First-principles data

In2Sc3YN6 (Amm2, No. 38) / vdW-DF-cx (remark: doubtful) / reciprocal of the direction-averaged inverse hole effective mass: 0.450 m₀
SnHgK2S4 (C2, No. 5) / r²SCAN / reciprocal of the direction-averaged inverse hole effective mass: 2.004 m₀
C22H24S2 (P-1, No. 2) / LDA (remark: doubtful) / reciprocal of the direction-averaged inverse hole effective mass: 4.363 m₀
ZrNa2SeO6 (R-3, No. 148) / PBEsol / reciprocal of the direction-averaged inverse hole effective mass: 2.627 m₀ / VRH Young's modulus: 203.6 GPa / single-crystal elastic constant C11: 278.6 GPa / single-crystal elastic constant C12: 88.54 GPa / single-crystal elastic constant C13: 90.68 GPa
C19Cr2Fe3O19Sb2 (P-1, No. 2), [010] axis strained uniaxially by -1% / r²SCAN (remark: doubtful) / reciprocal of the direction-averaged inverse hole effective mass: 4.095 m₀
InZnRbCl6 (P312, No. 149) / PBEsol+D3 (remark: doubtful) / reciprocal of the direction-averaged inverse hole effective mass: 3.284 m₀
PtK2Br6 (P4/mnc, No. 128) / PBEsol (remark: doubtful) / reciprocal of the direction-averaged inverse hole effective mass: 1.115 m₀
C26H16O2 (P21/c, No. 14), at p = 1 GPa / r2SCAN+D3(BJ) / reciprocal of the direction-averaged inverse hole effective mass: 1.608 m₀
n-butane (C4H10) / mTASK (remark: doubtful) / reciprocal of the direction-averaged inverse hole effective mass: 4.045 m₀
CaCO3 (Pmmn, No. 59), lattice parameters set to SrCO3 values / mTASK (remark: doubtful) / reciprocal of the direction-averaged inverse hole effective mass: 2.045 m₀
C10H4Br2N4S4 (P21/c, No. 14), at p = 4 GPa / rVV10 (remark: doubtful) / reciprocal of the direction-averaged inverse hole effective mass: 1.048 m₀
Al3InP2SbAs (Cm, No. 8), under biaxial strain of -2% in the (100) plane / PBEsol / reciprocal of the direction-averaged inverse hole effective mass: 0.235 m₀ / strain energy per atom: 9.567 meV/atom / avg. in-plane stress (+ = tension): -3.147 GPa
chalcopyrite-type CuPN2, under biaxial strain of +1.6% in the (100) plane / r²SCAN (remark: doubtful) / reciprocal of the direction-averaged inverse hole effective mass: 2.021 m₀
SrSiCl6 (Fm-3m, No. 225), lattice parameters set to BaSiCl6 values / GLLB-SC (remark: doubtful) / reciprocal of the direction-averaged inverse hole effective mass: 3.306 m₀
Al2RuTi (F-43m, No. 216), under biaxial strain of +2.25% in the (111) plane / GLLB-SC / reciprocal of the direction-averaged inverse hole effective mass: 0.644 m₀
Pb4GeS2Se3 (R-3m, No. 166) / r²SCAN (remark: doubtful) / reciprocal of the direction-averaged inverse hole effective mass: 0.125 m₀
Mg2PN3 (Cmc21), +2.4% biaxial strain in the (100) plane, other dimensions held / PBEsol / reciprocal of the direction-averaged inverse hole effective mass: 1.189 m₀ / strain energy per atom: 12.87 meV/atom / avg. in-plane stress (+ = tension): 7.826 GPa
VYSrBaO6 (I-4, No. 82) / HSE06 (remark: doubtful: two programs disagree under PBEsol) / reciprocal of the direction-averaged inverse hole effective mass: 1.947 m₀
Cd2BaK2Te4 (C2/m, No. 12) / PBEsol (remark: doubtful) / reciprocal of the direction-averaged inverse hole effective mass: 0.657 m₀
ScGe3O6H3 (R3m, No. 160) / SCAN (remark: doubtful) / reciprocal of the direction-averaged inverse hole effective mass: 4.264 m₀
NiRbCsC2 (P-6m2, No. 187) / r²SCAN (remark: doubtful) / reciprocal of the direction-averaged inverse hole effective mass: 0.726 m₀
C2ClNO (P-1, No. 2), at p = 1 GPa / GLLB-SC (remark: doubtful) / reciprocal of the direction-averaged inverse hole effective mass: 5.458 m₀
CO2 (Pbcn, No. 60) / HSE06+D3 (remark: doubtful) / reciprocal of the direction-averaged inverse hole effective mass: 3.472 m₀
SiC2N4 (Pn-3m, No. 224), under biaxial strain of +3% in the (001) plane / HSE06 (remark: doubtful) / reciprocal of the direction-averaged inverse hole effective mass: 0.858 m₀
C7H6N2 (P21, No. 4) / HSE06+D3 (remark: doubtful) / reciprocal of the direction-averaged inverse hole effective mass: 6.515 m₀
CAl4Cl6O (R3m, No. 160) / r2SCAN+D3(BJ) (remark: doubtful) / reciprocal of the direction-averaged inverse hole effective mass: 1.533 m₀
GeH3Cl (Cmc21, No. 36) / HSE06+D3 (remark: doubtful) / reciprocal of the direction-averaged inverse hole effective mass: 1.566 m₀
V2MoO8 (Cmm2) / r²SCAN (remark: doubtful) / reciprocal of the direction-averaged inverse hole effective mass: 1.941 m₀
GaIn3Se3S (Cm, No. 8), under biaxial strain of -1% in the (100) plane / rev-vdW-DF2 / reciprocal of the direction-averaged inverse hole effective mass: 0.179 m₀ / strain energy per atom: 1.545 meV/atom / avg. in-plane stress (+ = tension): -0.854 GPa
Sn6H12N3OP (R3m, No. 160) / r2SCAN+rVV10 (remark: doubtful) / reciprocal of the direction-averaged inverse hole effective mass: 6.228 m₀
C8H6I4 (P-1), at 1.5 GPa / SCAN / reciprocal of the direction-averaged inverse hole effective mass: 0.959 m₀
Cs2H2Te (C2/c, No. 15) / HSE06 (remark: doubtful) / reciprocal of the direction-averaged inverse hole effective mass: 2.322 m₀